Simulation summary

monoclinic ZrSi5N8 in Pm, #6, -1.5% biaxial strain in the (010) plane by PBE → lattice parameter along the a axis 7.712 angstrom, unit-cell edge length b 3.026 angstrom, unit-cell edge length c 7.763 angstrom, density 3.572 g/cm3, avg. NN distance r_NN 1.747 angstrom, shortest center-to-vertex distance in the Si coordination polyhedron 1.679 angstrom
CuAu-ordered GaAlAs2 in P-4m2, -1% biaxial strain in the (001) plane by PBE → lattice parameter along the a axis 4.022 angstrom, unit-cell edge length c 5.783 angstrom, density 4.377 g/cm3, avg. NN distance r_NN 2.474 angstrom, shortest center-to-vertex distance in the Ga coordination polyhedron 2.481 angstrom, distance from Ga to its farthest first-shell neighbor 2.481 angstrom